DFT (r2SCAN) run on ZrMn₆Sn₆ [P6/mmm] finished: net moment = 0.00 μB per atom
DFT (r2SCAN) run on mohite (Cu₂SnS₃) finished: net moment = 0.00 μB per atom
DFT (r2SCAN) run on Ba₂(BO₃)Br [P3̄m1] finished: net moment = 0.00 μB per atom
DFT (r2SCAN) run on Ba₂Sb₂O₇ [Imma] finished: net moment = 0.00 μB per atom